Simulation summary

According to r²SCAN + spin-orbit coupling + Boltzmann transport with a constant mean free path, La3Os (space group Pnma, orthorhombic) (r2SCAN-relaxed structure, c < a < b) (remark: the same calculation in r2SCAN missed its lab check) has a Hall carrier concentration nH at 295 K (from the magnitude of the mean RH) of 1.01 ×10²² cm⁻³ and a Hall mobility μH at 295 K per nanometer of mean free path of 1.33 cm² V⁻¹ s⁻¹.

According to PBEsol + Boltzmann transport with a constant mean free path, TiAl2 (space group I4_1/amd, tetragonal) (r2SCAN-relaxed structure) (remark: the same calculation in r2SCAN missed its lab check; so anisotropic that a polycrystal's value can lie far from the mean) has a Hall carrier concentration nH at 295 K (from the magnitude of the mean RH) of 3.07 ×10²² cm⁻³ and a Hall mobility μH at 295 K per nanometer of mean free path of 0.985 cm² V⁻¹ s⁻¹.

According to PBEsol + Boltzmann transport with a constant mean free path, YRh2Si2 (space group I4/mmm, tetragonal) (r2SCAN-relaxed structure) (remark: the same calculation in r2SCAN missed its lab check) has a Hall carrier concentration nH at 295 K (from the magnitude of the mean RH) of 2.01 ×10²² cm⁻³ and a Hall mobility μH at 295 K per nanometer of mean free path of 2.04 cm² V⁻¹ s⁻¹.

At the LAK + Boltzmann transport with a constant mean free path level, Lu3Os (space group Pnma, orthorhombic) (r2SCAN-relaxed structure, c < a < b) (remark: the same calculation in r2SCAN missed its lab check) shows a Hall carrier concentration nH at 295 K (from the magnitude of the mean RH) of 0.772 ×10²² cm⁻³ and a Hall mobility μH at 295 K per nanometer of mean free path of 2.35 cm² V⁻¹ s⁻¹.

According to HSE06 + Boltzmann transport with a constant mean free path, LaPd2Ge2 (space group I4/mmm, tetragonal) (r2SCAN-relaxed structure) (remark: the same calculation in r2SCAN missed its lab check) has a Hall carrier concentration nH at 295 K (from the magnitude of the mean RH) of 7.27 ×10²² cm⁻³ and a Hall mobility μH at 295 K per nanometer of mean free path of 0.696 cm² V⁻¹ s⁻¹.

At the HSE06 + Boltzmann transport with a constant mean free path level, Hg (space group R-3m) (r2SCAN structure) (remark: the same calculation in r2SCAN missed its lab check; the lattice has imaginary phonons at 295 K in one or more functionals) shows a Hall carrier concentration nH at 295 K (from the magnitude of the mean RH) of 6.97 ×10²² cm⁻³ and a Hall mobility μH at 295 K per nanometer of mean free path of 0.762 cm² V⁻¹ s⁻¹.

According to LAK + Boltzmann transport with a constant mean free path, CsCl-type YTl (r2SCAN-relaxed structure) (remark: the same calculation in r2SCAN missed its lab check) has a Hall carrier concentration nH at 295 K (from the magnitude of the mean RH) of 3.28 ×10²² cm⁻³ and a Hall mobility μH at 295 K per nanometer of mean free path of 0.941 cm² V⁻¹ s⁻¹.

According to HSE06 + Boltzmann transport with a constant mean free path, ZrPtGa (space group P-62m, hexagonal) (r2SCAN-relaxed structure) (remark: the same calculation in r2SCAN missed its lab check; so anisotropic that a polycrystal's value can lie far from the mean; numerically unsure, as it hardly conducts in one direction) has a Hall carrier concentration nH at 295 K (from the magnitude of the mean RH) of 0.867 ×10²² cm⁻³.

According to HSE06 + Boltzmann transport with a constant mean free path, La3Tl5 (space group Cmcm, orthorhombic) (r²SCAN meta-GGA geometry, axes labelled c, a, b from longest to shortest) (remark: the same calculation in r2SCAN missed its lab check) has a Hall carrier concentration nH at 295 K (from the magnitude of the mean RH) of 2.12 ×10²² cm⁻³ and a Hall mobility μH at 295 K per nanometer of mean free path of 0.945 cm² V⁻¹ s⁻¹.

According to r²SCAN + spin-orbit coupling + Boltzmann transport with a constant mean free path, Nb7P4 (space group C2/m, monoclinic) (crystal structure from r²SCAN, cell edges b, c, a in order of increasing length) (remark: the same calculation in r2SCAN missed its lab check) has a Hall carrier concentration nH at 295 K (from the magnitude of the mean RH) of 2.26 ×10²² cm⁻³ and a Hall mobility μH at 295 K per nanometer of mean free path of 1.26 cm² V⁻¹ s⁻¹.

According to r²SCAN + spin-orbit coupling + Boltzmann transport with a constant mean free path, LiIrB (space group Fddd, orthorhombic) (r2SCAN-relaxed structure, a < b < c) (remark: the same calculation in r2SCAN missed its lab check) has a Hall carrier concentration nH at 295 K (from the magnitude of the mean RH) of 0.640 ×10²² cm⁻³ and a Hall mobility μH at 295 K per nanometer of mean free path of 1.61 cm² V⁻¹ s⁻¹.

At the HSE06 + Boltzmann transport with a constant mean free path level, YPdTl (space group P-62m, hexagonal) (r2SCAN-relaxed structure) (remark: the same calculation in r2SCAN missed its lab check; so anisotropic that a polycrystal's value can lie far from the mean) shows a Hall carrier concentration nH at 295 K (from the magnitude of the mean RH) of 2.11 ×10²² cm⁻³ and a Hall mobility μH at 295 K per nanometer of mean free path of 1.49 cm² V⁻¹ s⁻¹.